Calculations on the gas-phase dissociation Pt(CO)3(PMe3) → Pt(CO)2(PMe3) + CO with B2GP-PLYP-D3(BJ)//ωB97X-D3(BJ) (remark: not checked against measurements) yield a BDE(0 K) of 0.88 eV.
With B2GP-PLYP-D3(BJ)//ωB97X-D3(BJ), we obtain for the gas-phase dissociation Pt(CO)2(PMe3) → Pt(CO)(PMe3) + CO (remark: not checked against measurements) a BDE(0 K) of 1.00 eV.
Calculations on the gas-phase dissociation Fe(CO)4(PF3) → Fe(CO)4 + PF3 with B2GP-PLYP-D3(BJ)//ωB97X-D3(BJ) (remark: not checked against measurements; the double hybrid and the other functionals disagree; a ground state's spin is unsure; spin-contaminated) yield a BDE(0 K) of 3.42 eV.
With CCSD(T)//ωB97X-D3(BJ), we obtain for BCl3·THF(g) → BCl3(g) + THF(g) (thf: tetrahydrofuran) (remark: not checked against measurements) a BDE(0 K) of 0.81 eV.
With CCSD(T)//ωB97X-D3(BJ), we obtain for the gas-phase dissociation ZnMe(OAc) → ZnMe + OAc (remark: not checked against measurements) a BDE(0 K) of 4.80 eV.
Calculations on the loss of NiPr2 from AsH2(NiPr2) to give AsH2 in the gas phase with CCSD(T)//ωB97X-D3(BJ) (remark: not checked against measurements) yield a BDE(0 K) of 2.18 eV.
With PBE0-D3(BJ)//ωB97X-D3(BJ), we obtain for the gas-phase dissociation Sn(hmds)(OH) → Sn(OH) + hmds (hmds: bis(trimethylsilyl)amido) (remark: not checked against measurements) a BDE(0 K) of 3.42 eV.
Calculations on the gas-phase dissociation B(CH2tBu)Cl2 → BCl2 + CH2tBu with CCSD(T)//ωB97X-D3(BJ) (remark: not checked against measurements) yield a BDE(0 K) of 4.40 eV.